First-principles data

formula	case	method	remark	rigid-band m*_opt of the dopant-free host at matched hole concentration [mₑ]	unscreened ħω_p (undoped host, rigid bands, same hole concentration) [eV]
hexagonal 2H-WS₂ (P63/mmc) with S sites 1% occupied by Sb (3.7×10²⁰ dopants/cm³)	bulk layered crystal, periodic array of neutral dopants, at the undoped r2SCAN+rVV10 lattice, no spin-orbit coupling	LAK on r2SCAN+rVV10 geometries	the same calculation in HSE06 missed its lab check	0.692	0.856